crystal	symmetry	functional	result
SnAuTh	P-6m2	r²SCAN	density 11.70 g/cm³; cohesive energy 4.91 eV/atom; states at Fermi level 0.519 per eV per atom
GaInMnO₄	R3m	r²SCAN	largest atomic moment 3.93 μB; magnetisation 0.00 T; lead of parallel spins over the best other order -133 meV per magnetic atom